Computed values

compound & symmetry & system & method & remark & result \\
\hline
nickel disilicide & Fm$\bar{3}$m & neutral V$_\text{Ni}$ center, rich limits set by the pure elements or spontaneous vacancies, ignoring other compounds & optB86b-vdW on r2SCAN geometries & not checked against measurements & defect formation energy (Ni-rich) 2.18 eV; defect formation energy (Si-rich) 1.20 eV \\
V_C near the nitrided SiO$_{2}$/4H-SiC interface on the polar faces & - & 0.8 Å into the 4H-SiC from interface 2, the C face, (000-1), of 4H-SiC against nitrided SiO2, at a site bonded to 1 O + 3 Si, Fermi level at the VBM of 4H-SiC, against graphite & HISS & one site in one model; the defect moves or rebonds away from this site; not checked against measurements & formation energy (q = +2) -1.60 eV \\